DFT results

Formula, Symmetry, System, Functional, Remark, Result, experiment
La2YMgO5Cl, P21/c, -, r2SCAN+rVV10, -, theoretical bandgap energy 3.64 eV, -
(101) TiB2 surface, I41/amd, -, GGA-PBEsol, -, work function φ 3.28 eV, TiB2 (P6/mmm): work function 4.1 eV (298 K)
Si32C31, P-42m, -, HSE, -, theoretical bandgap energy 0.69 eV, -
chalcopyrite-type ZnGeP2, -, neutral zinc vacancy defect (Vac_Zn), r²SCAN, -, M_tot(with vacancy) − M_tot(pristine) 0.00 Bohr magnetons, -
Nb6O13, C2/m, -, r²SCAN, -, magnetic polarization J 0.00 T; Fermi-level spin polarization magnitude 0.00 %, -
NiSnSi2O6, C2/c, -, r2SCAN+U, -, mean atomic volume 11.6 Å³ per atom, -
InGeSiSb, Cc, -, r²SCAN, -, effective static dielectric constant seen by a point charge 17.8, -
Th3AsN3, C2/m, -, r²SCAN, -, theoretical smallest direct gap 1.43 eV, -
BaLaZnTaO6, P21, -, HSE, -, theoretical bandgap energy 5.65 eV, -
ordered Ge0.75Si0.25O2, P3221, -, r²SCAN, -, calculated density 3.88 g/cc; E_compound − E_competing phases 51 meV per atom; atomization energy per atom 5.32 eV per atom, -
(100) Mg5PtV12O36 surface, C2/m, -, r²SCAN, -, valence band maximum below the vacuum level 5.31 eV, -
BaZn(PO4)F, P21/c, -, r²SCAN, -, calculated density 4.40 g/cc; E_compound − E_competing phases 26 meV per atom; atomization energy per atom 5.19 eV per atom, -
(010) Co3WN4 surface, Pmn21, slab: large, r²SCAN, -, energy of fluorine adsorption with the regularized-restored SCAN (r²SCAN) functional -0.37 eV, -
Ta2WMo2O14, R-3m, -, r²SCAN, -, ε_elec from r2SCAN 4.71, -
Ti3Zn3C, Fd-3m, -, r²SCAN, -, bulk elastic modulus 141 GPa, -
Zr3In2C2, R-3m, -, r²SCAN, -, enthalpy of formation -0.72 eV per atom, -
CoPtH, P4/mmm, -, r²SCAN, -, calculated density 14.38 g/cc; E_compound − E_competing phases 129 meV per atom; atomization energy per atom 4.21 eV per atom; Fermi-level density of states 0.15 per eV per atom, -
Tl2Ti2O7, Fd-3m, -, r2SCAN+rVV10, -, enthalpy of formation -2.16 eV per atom, -
Cs2BeAlTiO4(AsO4), Pc, -, HSE, -, mean atomic volume 17.1 Å³ per atom, -
anti-K2NiF4-type Ba4As2O, -, -, HSEsol, -, net magnetic moment μ 0.00 Bohr magnetons per atom, -
Y2ScN3, P-3m1, tin-for-yttrium substitution (Sn_Y), a hydrogen-like model (on r2SCAN's band mass), a hydrogen-like estimate, HSE06-calculated depth ΔE of the deepest defect level from the closer of E_c and E_v 0.00 eV; HSE06 tin donor ionization energy 0.00 eV, -
(100) Ba2AuI3 surface, P21/m, -, r2SCAN+rVV10, -, surface energy 0.30 J/m², -
TmHfN2, Fd-3m, -, r²SCAN, -, bulk elastic modulus 237 GPa, -
TiV2O7, Pa-3, -, r²SCAN, -, elongation of the equilibrium morphology 1; Wulff shape flatness 1; fractional area of the dominant set of symmetry-equivalent faces on the Wulff polyhedron 100 %; average surface energy γ_avg of the Wulff particle 0.39 J/m²; formation energy ΔE_f for a 5 nm crystallite -2.694 eV per atom; equilibrium morphology sphericity 0.81, -